WC run on Hg3Zn3S2Se4 (P3m1), neutral Hg-on-Zn antisite (site 3 of 3), 48-atom cell, from the pure elements (remark: doubtful: it includes the strain energy of another functional's geometry) finished: E_f = 0.61 eV